Task: estimate the r²SCAN+rVV10 result for Rb2ZrBr4Cl2 in I4/mmm.
Answer: nearest neighbours (Zr–Cl) 2.45 Å, nearest neighbours (Zr–Br) 2.63 Å and nearest neighbours (Rb–Br) 3.67 Å

Task: estimate the r2SCAN meta-GGA result for tetragonal InMg8 in I4/mmm.
Answer: nearest neighbours (Mg–Mg) 3.14 Å and nearest neighbours (Mg–In) 3.15 Å

Q: What does r²SCAN+rVV10 give for Cs2RbSn2Br7 in I4/mmm?
A: The nearest neighbours (Sn–Br) is 2.88 Å, the nearest neighbours (Cs–Br) is 3.54 Å and the nearest neighbours (Rb–Br) is 3.98 Å.

Q: What does r2SCAN meta-GGA give for monoclinic Mo3Eu2O12 in C2/c?
A: The nearest neighbours (Mo–O) is 1.74 Å and the nearest neighbours (Eu–O) is 2.37 Å.